First-principles data

Calculations on MgGa$_{2}$Te$_{2}$S$_{2}$ (#166) with r2SCAN+rVV10 yield an energy of exfoliation of 15.4 meV Å⁻².
With rev-vdW-DF2, we obtain for ordered GeSe$_{0.5}$S$_{0.5}$ (#26) an energy of exfoliation of 31.0 meV Å⁻².